Relaxed structures from a DFT study of interstitial H near the interface of SiO2 on the polar faces of GaN

They can include metastable forms and reference structures, such as a clean host or a free molecule. Learned potentials proposed many of the starting structures, and made any amorphous part.

A periodic cell (Ga79H7N75O73Si33, charge -1), relaxed in r2SCAN:
267
Lattice="11.4786 0 0 -0.4415 11.4701 0 0.483 -0.349 25.1699" pbc="T T T"
N 2.311 8.882 0.432
N 8.468 7.236 0.516
N 4.608 11.15 0.603
N 9.393 4.214 0.698
N 6.262 4.914 0.74
N 3.235 5.767 0.717
N 0.126 6.511 0.721
N 5.423 8.049 0.687
N 1.902 0.495 0.848
N 1.024 3.502 0.848
N 10.722 9.598 0.825
N 7.734 10.392 0.842
N 10.328 1.22 0.903
N 7.212 1.958 0.893
N 4.128 2.757 0.963
Ga 4.084 9.384 1.221
Ga 8.028 5.464 1.276
Ga 1.891 7.096 1.268
Ga 10.266 7.77 1.264
Ga 7.211 8.585 1.334
Ga 1.041 10.123 1.325
Ga 6.772 0.149 1.394
Ga 3.733 0.918 1.356
Ga 8.992 2.463 1.442
Ga 2.779 4.029 1.44
Ga 11.134 4.77 1.37
Ga 5.013 6.237 1.373
Ga 0.577 1.738 1.504
Ga 5.898 3.22 1.528
Ga 9.468 10.922 1.5
N 1.918 7.082 3.243
N 10.27 7.812 3.246
N 4.112 9.352 3.216
N 6.776 0.155 3.349
N 3.701 0.924 3.328
N 11.165 4.756 3.322
N 8.082 5.527 3.258
N 5.012 6.29 3.309
N 7.213 8.572 3.281
N 1.04 10.105 3.28
N 0.603 1.712 3.417
N 8.975 2.47 3.387
N 5.896 3.224 3.437
N 2.789 4.012 3.367
N 9.439 10.88 3.417
Ga 3.239 5.808 3.947
Ga 0.141 6.558 3.908
Ga 8.528 7.292 3.947
Ga 5.436 8.085 3.928
Ga 2.369 8.851 3.934
Ga 1.933 0.412 3.971
Ga 10.311 1.203 4.037
Ga 7.22 1.935 4.024
Ga 4.111 2.712 4.004
Ga 1.022 3.507 4.004
Ga 9.395 4.268 3.978
Ga 6.34 5.03 3.99
Ga 10.762 9.577 3.961
Ga 7.661 10.35 3.987
Ga 4.567 11.114 3.966
N 1.924 0.415 5.914
N 4.119 2.724 5.943
N 1.029 3.495 5.927
N 9.398 4.266 5.924
N 6.34 5.033 5.931
N 3.263 5.804 5.885
N 0.156 6.558 5.869
N 8.534 7.303 5.904
N 5.46 8.084 5.891
N 2.381 8.863 5.887
N 10.774 9.594 5.908
N 7.673 10.354 5.936
N 4.579 11.122 5.921
N 10.319 1.195 5.971
N 7.219 1.947 5.955
Ga 2.792 4.029 6.543
Ga 11.176 4.768 6.534
Ga 1.936 7.074 6.508
Ga 10.3 7.824 6.545
Ga 6.79 0.159 6.581
Ga 3.68 0.926 6.559
Ga 0.624 1.703 6.586
Ga 8.985 2.471 6.583
Ga 5.899 3.244 6.569
Ga 8.089 5.534 6.613
Ga 5.02 6.306 6.576
Ga 7.222 8.577 6.584
Ga 4.144 9.341 6.577
Ga 1.048 10.116 6.586
Ga 9.449 10.863 6.583
N 1.964 7.08 8.43
N 6.807 0.165 8.525
N 3.68 0.934 8.495
N 0.652 1.706 8.524
N 8.987 2.457 8.512
N 5.902 3.251 8.51
N 2.785 4.051 8.463
N 11.171 4.759 8.461
N 5.04 6.305 8.531
N 10.295 7.829 8.488
N 7.239 8.582 8.542
N 4.169 9.341 8.539
N 1.057 10.126 8.547
N 9.476 10.86 8.527
N 8.079 5.527 8.576
Ga 0.193 6.557 9.011
Ga 10.353 1.201 9.143
Ga 4.096 2.758 9.056
Ga 4.582 11.165 9.119
Ga 7.218 1.964 9.165
Ga 1.036 3.514 9.154
Ga 9.424 4.232 9.164
Ga 3.261 5.809 9.165
Ga 8.553 7.31 9.216
Ga 5.501 8.058 9.223
Ga 2.375 8.832 9.151
Ga 10.786 9.576 9.216
Ga 7.712 10.369 9.193
Ga 1.943 0.435 9.257
Ga 6.304 5.01 9.255
N 4.043 2.792 10.935
N 0.258 6.571 10.877
N 10.387 1.204 11.035
N 7.185 1.965 11.111
N 1.002 3.554 11.083
N 9.413 4.201 11.103
N 3.286 5.824 11.077
N 2.422 8.839 11.097
N 7.764 10.385 11.124
N 4.577 11.19 11.072
N 8.55 7.288 11.197
N 5.525 8.08 11.242
N 10.829 9.506 11.205
N 1.979 0.438 11.263
N 6.257 4.981 11.267
Ga 4.179 9.391 11.492
Ga 11.176 4.871 11.599
Ga 6.83 0.169 11.735
Ga 3.777 1.07 11.719
Ga 9.006 2.39 11.742
Ga 5.767 3.131 11.723
Ga 10.391 7.643 11.67
Ga 9.562 10.898 11.746
Ga 2.769 4.057 11.751
Ga 8.069 5.456 11.775
Ga 1.942 7.039 11.779
Ga 0.599 1.767 11.881
Ga 7.308 8.646 11.916
Ga 1.11 10.08 11.893
Ga 4.947 6.3 11.972
O 10.68 6.005 13.088
O 4.891 2.01 13.188
H 2.808 4.002 13.275
H 1.746 6.899 13.284
H 0.673 1.991 13.4
O 6.028 11.104 13.405
O 8.826 1.826 13.46
O 10.09 11.228 13.456
O 8.203 5.289 13.566
O 1.375 9.649 13.633
O 7.425 8.905 13.727
O 4.747 6.393 13.802
Si 9.636 5.52 14.248
Si 9.615 0.735 14.365
Si 6.904 10.261 14.467
Si 4.925 2.366 14.794
O 6.023 3.581 14.88
Si 2.26 9.444 14.942
O 10.113 4.156 14.951
O 3.086 8.049 15
O 3.355 10.653 14.977
Si 3.868 6.637 15.138
O 8.105 11.189 15.068
O 3.474 2.856 15.312
O 2.766 5.427 15.327
O 9.629 6.744 15.317
O 10.48 1.56 15.483
O 5.382 1.118 15.711
O 0.936 3.4 15.722
O 5.844 10.04 15.694
Si 10.839 3.08 15.915
Si 2.444 3.95 15.921
O 7.338 5.77 16.042
Si 4.584 11.019 15.971
Si 6.74 4.246 16.172
O 1.378 9.528 16.285
Si 8.49 6.871 16.441
O 4.733 6.711 16.557
O 7.854 3.215 16.713
O 8.113 8.442 16.65
O 10.367 9.885 16.897
O 5.588 4.371 17.314
O 10.303 3.257 17.465
O 2.614 4.038 17.51
Si 0.373 9.593 17.512
Si 8.886 9.598 17.498
O 4.107 10.803 17.502
O 7.917 10.869 17.733
Si 5.226 5.86 17.867
O 9.075 6.417 17.883
Si 8.78 3.122 18.048
O 0.422 8.179 18.328
O 0.828 10.799 18.523
O 6.558 6.352 18.708
O 8.517 1.743 18.84
Si 2.68 4.819 18.902
O 4.021 5.738 18.939
Si 4.764 -0.17 19.022
Si 7.891 0.265 19.027
O 9.249 9.131 19.019
O 8.328 4.292 19.093
O 1.398 5.786 19.121
Si 8.099 5.901 19.07
O 6.3 0.289 19.187
O 3.873 1.165 19.265
Si 0.935 7.271 19.569
O 2.751 3.632 19.982
O 3.916 10.061 20.012
Si 1.095 -0.183 20.066
O 2.234 7.984 20.219
Si 3.03 2.081 20.309
O 1.57 1.34 20.359
Si 9.33 10.056 20.354
O 8.032 11.016 20.371
O 10.58 11.077 20.447
O 8.569 6.551 20.471
O 11.2 7.083 20.651
Si 2.785 9.334 20.926
O 1.538 10.358 21.047
Si 9.737 7.321 21.291
O 9.438 8.906 21.471
O 3.927 2.19 21.652
O 5.338 0.051 22.331
O 3.214 8.912 22.442
Si 4.826 1.497 22.787
O 9.653 6.747 22.831
O 5.726 8.985 23.402
O 6.053 2.261 23.534
O 4.925 4.49 23.505
O 11.075 4.606 23.536
O 1.102 7.679 23.526
O 9.794 2.246 23.613
O 8.371 4.421 23.627
O 2.335 5.078 23.559
O 1.132 1.211 23.726
O 6.981 6.585 23.658
O 7.8 -0.227 23.793
O 4.289 6.933 23.801
Si 2.287 8.72 23.779
O 8.326 8.658 23.835
Ga 5.61 10.728 23.778
O 9.923 10.671 23.813
Ga 0.764 5.922 23.932
O 1.67 10.231 23.865
O 3.707 1.073 23.951
Si 9.803 3.786 24.045
Ga 6.611 4.021 23.962
Si 8.534 7.072 23.95
Ga 10.869 0.911 24.103
Si 3.786 5.408 24.093
Si 5.745 7.587 24.088
Si 8.458 10.193 24.242
Si 2.326 0.308 24.261
H 7.671 1.574 25.037
H 1.515 3.102 24.994
H 11.149 9.365 24.978
H 4.686 2.429 25.118

A periodic cell (Ga79H7N75O73Si33, charge +1), relaxed in r2SCAN:
267
Lattice="11.4786 0 0 -0.4415 11.4701 0 0.483 -0.349 25.1699" pbc="T T T"
N 2.287 8.865 0.435
N 8.445 7.221 0.517
N 4.584 11.133 0.594
N 9.371 4.199 0.696
N 6.24 4.9 0.74
N 3.213 5.751 0.711
N 0.105 6.494 0.716
N 5.4 8.035 0.68
N 1.875 0.476 0.848
N 1.001 3.485 0.846
N 10.698 9.58 0.823
N 7.712 10.375 0.838
N 10.306 1.204 0.902
N 7.189 1.943 0.89
N 4.103 2.741 0.964
Ga 4.062 9.368 1.209
Ga 3.709 0.901 1.34
Ga 8.005 5.448 1.265
Ga 1.869 7.077 1.258
Ga 10.243 7.752 1.25
Ga 7.187 8.57 1.324
Ga 1.015 10.106 1.32
Ga 6.748 0.132 1.377
Ga 8.968 2.447 1.431
Ga 2.754 4.014 1.431
Ga 11.112 4.753 1.359
Ga 4.989 6.223 1.362
Ga 0.554 1.722 1.498
Ga 5.874 3.205 1.519
Ga 9.444 10.906 1.49
N 1.893 7.064 3.242
N 10.246 7.793 3.241
N 4.087 9.335 3.212
N 6.749 0.138 3.34
N 3.674 0.907 3.326
N 11.141 4.739 3.319
N 8.056 5.511 3.255
N 4.985 6.274 3.305
N 7.186 8.554 3.276
N 1.016 10.088 3.281
N 0.578 1.696 3.42
N 8.949 2.453 3.385
N 5.868 3.208 3.434
N 2.762 3.995 3.366
N 9.414 10.863 3.414
Ga 3.214 5.79 3.933
Ga 0.116 6.54 3.892
Ga 8.503 7.276 3.929
Ga 5.41 8.067 3.911
Ga 2.345 8.832 3.918
Ga 10.735 9.557 3.941
Ga 4.542 11.096 3.947
Ga 1.908 0.395 3.957
Ga 10.284 1.186 4.02
Ga 7.191 1.917 4.003
Ga 4.083 2.697 3.987
Ga 0.996 3.492 3.992
Ga 9.37 4.254 3.959
Ga 6.313 5.014 3.972
Ga 7.633 10.332 3.964
N 1.897 0.398 5.918
N 7.184 1.929 5.945
N 4.088 2.709 5.941
N 1.001 3.478 5.931
N 9.373 4.253 5.915
N 6.31 5.016 5.924
N 3.235 5.783 5.882
N 0.13 6.539 5.869
N 8.508 7.287 5.897
N 5.431 8.065 5.888
N 2.354 8.842 5.884
N 10.747 9.572 5.898
N 7.642 10.336 5.923
N 4.552 11.103 5.917
N 10.29 1.177 5.972
Ga 3.66 0.91 6.531
Ga 8.948 2.462 6.543
Ga 5.87 3.229 6.544
Ga 2.764 4.013 6.528
Ga 11.147 4.752 6.514
Ga 1.91 7.052 6.489
Ga 10.273 7.803 6.525
Ga 9.418 10.835 6.545
Ga 6.764 0.141 6.556
Ga 0.594 1.687 6.558
Ga 8.06 5.52 6.586
Ga 4.991 6.287 6.556
Ga 7.194 8.56 6.559
Ga 4.117 9.323 6.555
Ga 1.018 10.091 6.552
N 1.938 7.056 8.424
N 6.781 0.147 8.516
N 3.661 0.919 8.489
N 0.615 1.687 8.537
N 8.941 2.453 8.483
N 5.867 3.236 8.499
N 2.749 4.033 8.472
N 11.143 4.739 8.463
N 5.006 6.283 8.526
N 10.271 7.809 8.483
N 7.212 8.566 8.53
N 4.138 9.322 8.537
N 1.024 10.098 8.536
N 9.443 10.827 8.505
N 8.049 5.513 8.559
Ga 10.276 1.174 9.045
Ga 4.071 2.747 9.039
Ga 0.168 6.54 8.991
Ga 7.179 1.95 9.132
Ga 1.004 3.51 9.12
Ga 9.386 4.223 9.135
Ga 2.346 8.806 9.121
Ga 4.563 11.141 9.091
Ga 1.93 0.396 9.166
Ga 6.28 4.995 9.227
Ga 3.233 5.793 9.159
Ga 8.523 7.291 9.188
Ga 5.477 8.036 9.188
Ga 10.753 9.552 9.193
Ga 7.681 10.347 9.169
N 4.013 2.783 10.931
N 0.239 6.539 10.864
N 10.285 1.179 10.96
N 7.147 1.95 11.09
N 0.954 3.508 11.141
N 9.378 4.194 11.085
N 3.249 5.796 11.091
N 2.384 8.822 11.08
N 7.743 10.373 11.118
N 4.546 11.166 11.07
N 8.523 7.273 11.174
N 5.5 8.062 11.221
N 10.803 9.486 11.219
N 1.951 0.419 11.271
N 6.233 4.967 11.251
Ga 4.148 9.358 11.442
Ga 0.534 1.682 11.478
Ga 11.118 4.866 11.595
Ga 6.803 0.155 11.711
Ga 3.772 1.061 11.672
Ga 8.943 2.405 11.71
Ga 5.75 3.129 11.702
Ga 10.359 7.61 11.655
Ga 9.533 10.878 11.732
Ga 2.758 4.035 11.769
Ga 8.036 5.454 11.766
Ga 1.91 7.021 11.766
Ga 4.935 6.287 11.947
Ga 7.284 8.622 11.88
Ga 1.084 10.042 11.867
O 10.654 6.038 13.068
O 4.894 2.029 13.202
H 2.744 3.944 13.295
H 1.714 6.981 13.285
O 10.691 -0.03 13.352
O 8.845 1.884 13.444
O 6.049 11.162 13.417
O 8.188 5.313 13.559
O 1.51 9.802 13.641
O 7.43 8.917 13.689
O 4.788 6.399 13.783
Si 9.616 5.562 14.242
Si 9.679 0.81 14.319
Si 6.963 10.287 14.414
Si 4.968 2.429 14.789
O 6.069 3.618 14.883
O 10.131 4.203 14.932
O 3.225 8.115 14.987
Si 2.231 9.354 14.97
O 8.217 11.176 14.969
H 3.231 0.075 15.094
Si 3.954 6.64 15.137
O 3.33 10.741 15.154
O 3.5 2.867 15.323
O 2.817 5.467 15.311
O 9.635 6.791 15.302
O 10.544 1.62 15.437
O 0.973 3.442 15.647
O 5.401 1.165 15.728
O 5.902 10.071 15.667
Si 10.873 3.143 15.898
Si 2.472 3.994 15.913
O 7.382 5.786 16.049
Si 4.763 11.088 16.111
Si 6.79 4.268 16.191
O 1.359 9.457 16.285
O 4.797 6.733 16.549
Si 8.517 6.905 16.453
O 7.896 3.221 16.716
O 8.121 8.473 16.651
O 10.381 9.895 16.917
O 5.621 4.387 17.313
O 10.354 3.3 17.445
O 2.61 4.079 17.496
Si 8.892 9.616 17.522
Si 0.368 9.573 17.554
O 4.243 10.818 17.585
O 7.926 10.899 17.738
Si 5.271 5.877 17.877
O 9.115 6.454 17.885
Si 8.835 3.149 18.05
O 0.422 8.168 18.359
O 0.891 10.794 18.499
O 6.601 6.37 18.705
O 8.604 1.765 18.839
Si 2.71 4.84 18.905
O 4.046 5.768 18.918
O 9.25 9.139 19.032
Si 4.851 -0.157 19.139
Si 7.963 0.301 19.064
O 8.374 4.319 19.08
O 1.429 5.798 19.143
Si 8.144 5.928 19.078
O 6.373 0.351 19.255
O 3.916 1.148 19.316
Si 0.959 7.273 19.61
Si 1.151 -0.165 20.049
O 2.817 3.641 19.959
O 4.007 10.032 20.054
O 2.256 8.016 20.223
O 1.579 1.375 20.308
Si 3.05 2.094 20.327
Si 9.378 10.054 20.375
O 8.103 11.044 20.394
O 10.645 11.052 20.419
O 8.603 6.569 20.478
O 11.232 7.073 20.687
Si 2.832 9.343 20.954
O 1.628 10.421 21.031
Si 9.767 7.318 21.324
O 9.488 8.908 21.488
O 3.904 2.201 21.689
O 5.33 0.054 22.317
O 3.216 8.913 22.47
Si 4.811 1.488 22.808
O 9.657 6.734 22.85
O 5.717 8.969 23.387
O 4.912 4.479 23.495
O 11.062 4.58 23.533
O 1.094 7.654 23.515
O 6.032 2.247 23.563
O 9.765 2.228 23.614
O 8.355 4.415 23.626
O 2.319 5.055 23.551
O 1.114 1.196 23.721
O 6.964 6.569 23.653
O 7.778 -0.242 23.79
O 4.268 6.92 23.797
O 8.312 8.642 23.826
Si 2.266 8.702 23.791
Ga 5.591 10.71 23.763
O 9.903 10.659 23.81
Ga 0.748 5.898 23.925
O 1.63 10.207 23.866
O 3.693 1.032 23.959
Si 9.783 3.769 24.04
Ga 6.595 4.014 23.96
Si 8.516 7.056 23.952
Ga 10.849 0.899 24.099
Si 3.769 5.391 24.082
Si 5.726 7.571 24.078
Si 8.437 10.178 24.236
Si 2.3 0.284 24.26
H 7.646 1.564 25.033
H 1.491 3.083 24.992
H 11.127 9.351 24.976
H 4.669 2.419 25.119

A periodic cell (Ga79H7N75O73Si33, charge -1), relaxed in r2SCAN:
267
Lattice="11.4786 0 0 -0.4415 11.4701 0 0.483 -0.349 25.1699" pbc="T T T"
N 2.321 8.879 0.416
N 8.478 7.233 0.514
N 4.622 11.149 0.589
N 9.406 4.21 0.685
N 6.278 4.912 0.724
N 3.249 5.766 0.704
N 0.136 6.508 0.711
N 5.435 8.053 0.675
N 1.915 0.491 0.831
N 1.039 3.499 0.833
N 10.734 9.596 0.817
N 7.749 10.393 0.839
N 10.342 1.215 0.89
N 7.231 1.954 0.879
N 4.149 2.753 0.947
Ga 4.095 9.384 1.21
Ga 3.747 0.914 1.34
Ga 8.044 5.459 1.271
Ga 1.902 7.095 1.254
Ga 10.28 7.769 1.261
Ga 7.224 8.586 1.331
Ga 1.054 10.119 1.318
Ga 6.786 0.148 1.389
Ga 9.01 2.46 1.435
Ga 2.796 4.024 1.422
Ga 11.148 4.766 1.36
Ga 5.031 6.236 1.356
Ga 0.591 1.734 1.49
Ga 5.92 3.218 1.512
Ga 9.484 10.921 1.498
N 1.933 7.085 3.224
N 10.289 7.812 3.243
N 4.13 9.349 3.205
N 6.798 0.154 3.344
N 3.719 0.914 3.307
N 2.814 4.01 3.348
N 11.183 4.754 3.309
N 8.106 5.524 3.253
N 5.039 6.289 3.29
N 7.235 8.571 3.278
N 1.056 10.102 3.272
N 0.622 1.708 3.401
N 9 2.467 3.378
N 5.928 3.221 3.418
N 9.461 10.88 3.414
Ga 3.261 5.816 3.916
Ga 0.16 6.555 3.9
Ga 8.55 7.289 3.947
Ga 5.458 8.083 3.917
Ga 2.386 8.849 3.927
Ga 1.951 0.41 3.96
Ga 10.333 1.202 4.037
Ga 7.248 1.933 4.021
Ga 4.141 2.703 3.969
Ga 1.042 3.504 3.982
Ga 9.418 4.263 3.977
Ga 6.363 5.028 3.98
Ga 10.78 9.575 3.965
Ga 7.685 10.349 3.987
Ga 4.588 11.11 3.955
N 3.292 5.826 5.844
N 1.945 0.414 5.901
N 4.163 2.705 5.897
N 1.061 3.494 5.899
N 9.427 4.257 5.923
N 6.369 5.03 5.923
N 0.178 6.555 5.859
N 8.561 7.297 5.906
N 5.488 8.085 5.88
N 2.399 8.861 5.882
N 10.793 9.592 5.915
N 7.704 10.354 5.937
N 4.605 11.115 5.909
N 10.348 1.196 5.971
N 7.257 1.944 5.955
Ga 3.704 0.921 6.534
Ga 2.844 4.032 6.458
Ga 11.212 4.76 6.529
Ga 1.953 7.068 6.5
Ga 6.816 0.158 6.571
Ga 0.653 1.712 6.583
Ga 9.022 2.468 6.603
Ga 5.928 3.238 6.551
Ga 8.122 5.526 6.616
Ga 5.046 6.306 6.556
Ga 10.329 7.816 6.554
Ga 7.249 8.576 6.578
Ga 4.166 9.336 6.564
Ga 1.069 10.118 6.584
Ga 9.479 10.872 6.599
N 2.9 4.069 8.334
N 11.215 4.742 8.447
N 1.973 7.071 8.429
N 6.829 0.164 8.515
N 3.702 0.928 8.471
N 0.687 1.723 8.514
N 9.034 2.453 8.545
N 5.945 3.242 8.496
N 5.078 6.313 8.516
N 10.327 7.815 8.502
N 7.265 8.584 8.537
N 4.187 9.333 8.528
N 1.076 10.127 8.547
N 8.12 5.515 8.584
N 9.506 10.878 8.552
Ga 4.131 2.752 9.001
Ga 0.211 6.518 9.043
Ga 3.296 5.804 9.112
Ga 2.389 8.826 9.136
Ga 4.6 11.16 9.094
Ga 1.957 0.45 9.249
Ga 10.421 1.22 9.195
Ga 7.252 1.96 9.157
Ga 1.151 3.542 9.179
Ga 9.489 4.234 9.189
Ga 6.334 5.005 9.232
Ga 8.574 7.308 9.216
Ga 5.525 8.058 9.213
Ga 10.805 9.57 9.218
Ga 7.734 10.372 9.186
N 4.002 2.787 10.905
N 0.244 6.506 10.92
N 4.577 11.18 11.045
N 10.447 1.221 11.117
N 7.179 1.971 11.104
N 9.459 4.204 11.145
N 3.252 5.752 11.056
N 2.428 8.808 11.087
N 7.754 10.381 11.119
Ga 2.44 3.956 11.217
N 6.256 4.973 11.247
N 8.542 7.291 11.193
N 5.511 8.051 11.237
N 10.828 9.496 11.209
N 1.988 0.424 11.253
Ga 4.182 9.38 11.471
Ga 6.822 0.171 11.718
Ga 3.775 1.056 11.688
Ga 5.733 3.139 11.687
Ga 10.384 7.635 11.697
Ga 9.006 2.394 11.752
Ga 11.164 4.88 11.818
Ga 8.065 5.46 11.767
Ga 1.943 7.004 11.769
Ga 9.544 10.878 11.752
Ga 7.291 8.637 11.916
Ga 1.121 10.052 11.87
Ga 4.913 6.252 11.953
Ga 0.609 1.583 12.193
N 0.972 3.591 12.459
O 10.584 6.161 13.15
O 4.851 2.028 13.155
H 1.768 6.869 13.276
O 5.972 11.12 13.385
O 8.764 1.85 13.468
H 1.079 3.664 13.472
O 9.92 11.164 13.502
O 8.137 5.337 13.571
O 1.304 9.591 13.614
H 0.881 1.21 13.664
O 7.369 8.925 13.731
O 4.68 6.364 13.786
Si 9.547 5.6 14.283
Si 9.499 0.737 14.388
Si 6.823 10.273 14.463
Si 4.852 2.374 14.758
O 5.949 3.584 14.891
O 10.069 4.217 14.938
Si 2.184 9.423 14.93
O 3.035 8.042 15.011
O 3.26 10.65 14.96
Si 3.797 6.618 15.117
O 7.973 11.234 15.117
O 3.372 2.89 15.183
O 2.67 5.416 15.26
O 9.533 6.785 15.382
O 10.387 1.59 15.476
O 5.263 1.127 15.695
O 0.859 3.403 15.694
O 5.742 10.038 15.666
Si 10.749 3.108 15.907
Si 2.372 3.952 15.892
Si 4.488 11.019 15.95
O 7.256 5.763 16.067
Si 6.668 4.234 16.188
O 1.294 9.517 16.267
Si 8.382 6.882 16.49
O 4.641 6.653 16.552
O 7.793 3.208 16.714
O 7.991 8.447 16.696
O 10.282 9.86 16.886
O 5.525 4.339 17.34
O 10.231 3.284 17.461
O 2.577 4.027 17.473
Si 0.293 9.576 17.498
Si 8.807 9.597 17.512
O 4.035 10.798 17.486
O 7.854 10.877 17.747
Si 5.147 5.83 17.878
O 8.984 6.426 17.921
Si 8.711 3.124 18.057
O 0.355 8.157 18.304
O 0.742 10.78 18.515
O 6.471 6.338 18.727
O 8.457 1.744 18.85
Si 2.605 4.789 18.885
O 3.943 5.707 18.948
Si 4.699 -0.181 19.006
Si 7.827 0.267 19.041
O 9.188 9.135 19.029
O 8.248 4.287 19.104
O 1.318 5.755 19.08
Si 8.012 5.895 19.102
O 6.234 0.282 19.184
O 3.81 1.157 19.237
Si 0.872 7.245 19.539
O 2.656 3.593 19.954
O 3.845 10.049 19.989
Si 1.034 -0.218 20.068
O 2.188 7.94 20.179
Si 2.981 2.056 20.305
O 1.536 1.29 20.385
Si 9.268 10.056 20.366
O 7.968 11.015 20.384
O 8.495 6.542 20.499
O 10.516 11.079 20.456
O 11.139 7.069 20.623
Si 2.729 9.29 20.897
O 1.458 10.284 21.025
Si 9.688 7.313 21.289
O 9.387 8.898 21.472
O 3.915 2.185 21.621
O 5.329 0.048 22.319
O 3.192 8.87 22.4
Si 4.822 1.501 22.763
O 9.646 6.743 22.828
O 5.717 8.986 23.384
O 6.057 2.265 23.496
O 4.931 4.49 23.49
O 11.081 4.605 23.519
O 2.342 5.085 23.546
O 1.092 7.683 23.524
O 9.806 2.242 23.599
O 8.38 4.414 23.611
O 1.138 1.201 23.71
O 6.983 6.581 23.651
O 7.807 -0.233 23.779
O 4.296 6.935 23.791
Si 2.292 8.711 23.762
O 8.318 8.653 23.842
O 1.707 10.234 23.837
Ga 5.615 10.731 23.763
O 9.929 10.663 23.8
O 3.709 1.094 23.936
Ga 6.619 4.021 23.945
Ga 0.767 5.921 23.925
Si 9.812 3.781 24.032
Si 8.534 7.068 23.955
Ga 10.876 0.903 24.093
Si 3.795 5.409 24.081
Si 5.751 7.591 24.078
Si 2.338 0.308 24.247
Si 8.464 10.19 24.24
H 7.696 1.567 25.023
H 1.528 3.099 24.979
H 11.159 9.36 24.97
H 4.705 2.424 25.102
